{"compound": "Hg3In3As2PSe3", "space_group": "Cm", "system": "+4.5% biaxial strain in the (010) plane", "method": "r2SCAN meta-GGA", "longest P bond length in the first coordination shell [Å]": 2.641, "ε⊥ (normal to the (010) plane) [%]": -3.265}
{"compound": "HgP2", "space_group": "Pna21, orthorhombic", "system": "uniaxial strain ε = -1.5% along [001]", "method": "r2SCAN meta-GGA", "longest P bond length in the first coordination shell [Å]": 2.559, "mean lateral strain ε_lat [%]": 0.466}
{"compound": "Al2InNP2", "space_group": "Imm2, orthorhombic", "system": "+3% (001) biaxial strain", "method": "r2SCAN meta-GGA", "longest P bond length in the first coordination shell [Å]": 2.547, "ε⊥ (normal to the (001) plane) [%]": -3.499}
{"compound": "B4PAs2Sb", "space_group": "Pmm2, orthorhombic", "system": "-0.5% (100) biaxial strain", "method": "r2SCAN meta-GGA", "longest P bond length in the first coordination shell [Å]": 2.025, "ε⊥ (normal to the (100) plane) [%]": 0.140}
{"compound": "Na2KP", "space_group": "Pmmn, orthorhombic", "system": "+1.5% (001) biaxial strain", "method": "HSE06 hybrid DFT", "longest P bond length in the first coordination shell [Å]": 2.979, "ε⊥ (normal to the (001) plane) [%]": -1.848}
{"compound": "GaAl3In2As4P2", "space_group": "Cm, monoclinic", "system": "at 4 gigapascals", "method": "HSE06 hybrid DFT", "longest P bond length in the first coordination shell [Å]": 2.516, "relative volume change [%]": -4.854}
{"compound": "InGaBAlP4", "space_group": "Pm", "system": "-3.6% uniaxial strain along [001]", "method": "HSE06 hybrid DFT", "longest P bond length in the first coordination shell [Å]": 2.477, "mean lateral strain ε_lat [%]": 0.996}
{"compound": "Al3Ga2P4As", "space_group": "Imm2, orthorhombic", "system": "at 8 gigapascals", "method": "HSE06 hybrid DFT", "longest P bond length in the first coordination shell [Å]": 2.316, "relative volume change [%]": -7.567}